First-principles data

tetragonal HfMnO$_6$Sr$_2$ (I4/m) by DFT-LDA (remark: doubtful) => m$_e$* 0.86 m0
tetragonal F$_2$TeV (P4/mmm) by GGA-PBEsol (remark: not the ground state) => ΔH$_f$ -1.77 eV per atom
orthorhombic Mn$_2$S$_4$Sn (Cmmm), +2.4% (001) biaxial strain, out-of-plane dimension fixed by GGA-PBEsol => mean nearest-neighbour (NN) spacing 2.561 Å, minimum first-shell distance around S 2.555 Å, distance from sulfur to the furthest atom in its first coordination sphere 2.613 Å
monoclinic Mo$_3$N$_4$Nb (P2/m) by PET-MAD-S 1.6 (machine-learned potential) => volume per atom 10.2 Å^3/atom
tetragonal Ca$_2$FeNiO$_6$ (P4/mmm) by GGA-PBEsol => volume per atom 10.2 Å^3/atom
monoclinic Pt$_6$STe$_5$ (Cm) by GGA-PBEsol => calculated electronic band gap 0.00 eV
monoclinic ordered W$_{0.875}$Mo$_{0.125}$ (C2/m), [010] axis strained uniaxially by -0.8% by EAM (force field) => volume per atom 15.8 Å^3/atom
tetragonal Au$_2$HfS$_4$Zn (I-42m) by PET-MAD-S 1.6 (machine-learned potential) => volume per atom 22.2 Å^3/atom